Simulation summary

a free-standing (100) film of 3 cation layers cut from monoclinic (P21/c) HfO2, bare by r2SCAN+rVV10 (remark: not checked against measurements; it may have no barrier to the lower form; only metastable) → surface stress fxx (x along the 5.18 Å cell edge, tensile > 0) 2.07 N/m, tension-positive surface stress at right angles to the cell's 5.18 Å side -1.55 N/m, surface shear stress magnitude along the 5.18 Å cell vector 0.00 N/m
t-Hf₀.₅Zr₀.₅O₂ (100) slab in vacuum (P42/nmc, 8 cation layers), indexed with a = 3.6 Å, b = 3.6 Å, c = 5.2 Å, Hf and Zr on alternating planes, each surface with 3 × (2 F in place of one O) per 37 Å² by r2SCAN+rVV10 (remark: not checked against measurements; it may have no barrier to the lower form; only metastable) → surface stress fxx (x along the 5.18 Å cell edge, tensile > 0) -0.93 N/m, tension-positive surface stress at right angles to the cell's 5.18 Å side -0.72 N/m, surface shear stress magnitude along the 5.18 Å cell vector 0.01 N/m